Computed values

| Formula | Functional | Distance between the newly bonded W and C atoms in the first product [Å] | Mayer bond order (MBO) of the newly formed W–C bond in the first product | q_Hirshfeld(W) in product 1 [e] | Al-F bond length in the second product (bond formed by the reaction) [Å] | Mayer bond order (MBO) of the newly formed Al–F bond in the second product | Partial atomic charge of aluminum in the second product (Hirshfeld method) [e] |
|---|---|---|---|---|---|---|---|
| WO(CH3)2F2 + Al(CH3)3 → WO(CH3)3F + Al(CH3)2F (gas-phase ligand exchange) | ωB97X-D3(BJ) | 2.09 | 1.07 | 0.73 | 1.67 | 1.06 | 0.65 |